Computed values

Pt2Mo-type Ni2V by r2SCAN => density of states within about 0.2 eV of the Fermi level 0.813 states/eV per atom, mean Fermi velocity 3.653 10⁵ m/s
HfSSe3V (P3m1), +2% uniaxial strain along [11-20] by RPBE => density of states within about 0.2 eV of the Fermi level 0.323 states/eV per atom, spin polarisation near the Fermi level 71.36 %, largest spin moment on one atom 1.213 μB
MgCu2-type SrAl2 (Fd-3m) by PBEsol => density of states within about 0.2 eV of the Fermi level 0.488 states/eV per atom
Ca2Ge (P6_3/mmc) by PBE => density of states within about 0.2 eV of the Fermi level 0.093 states/eV per atom
HgPbSeTe (P4/mmm), at 4 GPa by PBEsol => density of states within about 0.2 eV of the Fermi level 0.253 states/eV per atom, mean Fermi velocity 7.405 10⁵ m/s
SrHfNi2Sb2 (R3m) by PBEsol => density of states within about 0.2 eV of the Fermi level 0.258 states/eV per atom
Mo2NbS3Se3 (P3m1), +2.25% biaxial strain in the (0001) plane by LDA => density of states within about 0.2 eV of the Fermi level 0.310 states/eV per atom
HfN2Ti (Pmmn) by PBEsol => density of states within about 0.2 eV of the Fermi level 0.325 states/eV per atom
CuNi (P4/nmm) by r2SCAN => density of states within about 0.2 eV of the Fermi level 0.773 states/eV per atom, mean Fermi velocity 3.462 10⁵ m/s, spin polarisation near the Fermi level -62.42 %, largest spin moment on one atom 0.681 μB
Hf2Ti2N3 (R3m) by r2SCAN => density of states within about 0.2 eV of the Fermi level 0.335 states/eV per atom, spin polarisation near the Fermi level -26.51 %, largest spin moment on one atom 0.266 μB
Ag4AsCl (R-3m) by LDA => density of states within about 0.2 eV of the Fermi level 0.199 states/eV per atom
SeTe3VW (P3m1) by optB88-vdW => density of states within about 0.2 eV of the Fermi level 0.255 states/eV per atom, spin polarisation near the Fermi level -47.32 %, largest spin moment on one atom 0.978 μB